Computed values

1. H transfer from adsorbed CH3CH2I to the surface, leaving adsorbed CH2CH2I, on Ru(0001) already bearing 1.9 MeCp ligands per square nanometer, 1.59 nm² of surface per periodic cell: RPBE//rev-vdW-DF2 (remark: the saddle is mainly another motion than the bond's breaking; further bonds break past the saddle; the top lies below the separated reactants or products) activation energy from the adsorbed reactant 0.16 eV
2. aqueous wet-etch step in which NH3 breaks the Si-Br bond of Si(SiH3)3-Br (a cluster model for silicon previously etched with a halogen), 3 extra explicit H2O, [etchant] = 1 M, associative pathway: LC-ωPBE-D3(BJ)/SMD//B3LYP-D4 (remark: this method missed its lab check; no saddle was found, so a constrained structure stands in for it) G_rel(TS2) at 25 °C (Si–Br bond rupture, isolated reactants = 0) 23.0 kJ/mol
3. amorphous In-Ga-Zn-O (In:Ga:Zn = 4:1:1), In atom (bonded to 6 O; to 7 O without the defect; 2.61 Å from the defect) at an O vacancy (charge 0; the missing O was bonded to 3 In and 1 Zn; nearest metals In at 1.9 Å, In at 2.2 Å, Zn at 2.5 Å, In at 2.6 Å and Ga at 3.2 Å): LAK on r²SCAN geometries (remark: such values missed their lab check, which had only other elements; a learned potential made the glass; the sign means little, as η is near 1) ¹¹⁵In C_Q -216 MHz
4. stack of α-In2Se3 (fourfold side up), α-In2Se3 (fourfold side down) and α-In2Se3 (fourfold side down) (bottom to top) in AcBbA CaAbC BcCaB stacking, stacking sequence read from the bottom up, capital letters denote anions: optB86b-vdW (remark: not checked against measurements; rough, as the gap is nearly or fully closed; sensitive to the choice of valence shells) distance between neighboring atomic planes at the interface of layers 1 and 2 from the bottom 3.021 Å, distance between neighboring atomic planes at the interface of layers 2 and 3 from the bottom 3.042 Å
5. isolated Ni adatom on W(110) under 3% biaxial compressive strain: RPBE (remark: the same calculation in r2SCAN+rVV10 missed its lab check on metal adatoms) adatom binding energy relative to the free atom (negative = bound) -4.323 eV
6. TiN in No. 225, (553)-oriented surface, unreconstructed, vicinal to Ti-terminated (111), second-lowest-energy step-edge termination (PBEsol, midway chemical potentials), least-coordinated atom Ti with 2 neighbours, deficit of 0.33 N atoms per period relative to bulk and terraces: RPBE on rescaled PBEsol geometries (remark: not checked against measurements) surface energy (chemical potentials midway between the pure elements' limits) 3.37 J/m^2
7. a-SiO2 (4.1 OH/nm²), band of the O-H stretch of hydrogen-bonded OH bonded to Si (the lower in wavenumber of 2 such; one mode per cell) at the reacting site after the step O-H* + O-Ru(C5H5)* → (O)2Ru* + CpH (earlier: RuCp2 binds at O-H and loses Cp as CpH), cell covering 1.5 square nanometres: GGA-PBEsol (remark: not checked against measurements; one small patch, and a learned potential made the glass; the product may have lower forms) IR intensity per cell with the field normal to the surface 0.9 km/mol
8. amorphous InGaZnO4 with a low mass density of 4.75 g cm⁻³, O atom (bonded to 2 Ga and 1 Zn; 2.78 Å from the defect) at an O vacancy (charge +2; the missing O was bonded to 2 Ga and 2 Zn; nearest metals Ga at 1.7 Å, Zn at 2.1 Å, Ga at 2.5 Å, Zn at 2.7 Å and Ga at 3.1 Å): HSE06 on r²SCAN geometries (remark: such values missed their lab check; a learned potential made the glass; includes a lasting rearrangement of the glass) oxygen-17 quadrupolar coupling C_Q 5.31 MHz
9. aqueous-phase deprotonation reaction [Ni(C2H3N3)2(H2O)4]²⁺ → [Ni(C2H2N3)(C2H3N3)(H2O)4]⁺ + H⁺, ligand, in any protonation state: 1,2,4-triazole: LC-ωPBE-D3(BJ)/SMD//B3LYP-D4 with no outer waters and a literature proton hydration energy (remark: the same calculation in ωB97M-V/SMD missed its lab check; the method's mean absolute error on like measurements is 4.1 log units) pK_a at 25 °C 8.3
10. slab of Pca2_1 Hf0.5Zr0.5O2(111) in contact on both sides with the (111) surface of short-circuited rhodium electrodes, 6 cation planes thick, ordered alloy, fcc Rh strained to fit the film, abrupt single-domain model, polarization counted from cubic fluorite, with 1/2 N added for each outermost cation at its top interface, polarized toward the top interface, at the interface that the polarization points away from: r²SCAN+rVV10 (remark: not checked against measurements) interface distance d from the film's terminal cations to the electrode's first atomic layer 2.87 Å, buckling of the first electrode layer 0.16 Å, Bader charge summed over the near half of the electrode, per interface area 1.06 e/nm², average net charge on the film's outermost oxygen atoms from Bader analysis -1.22 e, furthest extent of the film's oxygen beyond its last cation layer towards the electrode 0.99 Å
11. gaseous CuO, name: copper monoxide: binary-encounter-Bethe (BEB) theory on G0W0 levels//ωB97X-D3(BJ) (remark: not checked against measurements) electron-impact ionisation rate coefficient for Maxwellian electrons at kT = 2 eV 1.6e-16 m³/s, electron-impact ionisation rate coefficient for Maxwellian electrons at kT = 3 eV 1.2e-15 m³/s, electron-impact ionisation rate coefficient for Maxwellian electrons at kT = 5 eV 7.4e-15 m³/s, electron-impact ionisation rate coefficient for Maxwellian electrons at kT = 10 eV 3.6e-14 m³/s
12. Mg substituting for Al at the Σ3 (112)[1-10] symmetric tilt grain boundary in CsCl-type RhAl, one solute atom per 0.87 nm²: r²SCAN (remark: not checked against measurements) segregation energy at the most stable site, relative to a substitutional site in bulk RhAl (negative = favorable segregation) 0.08 eV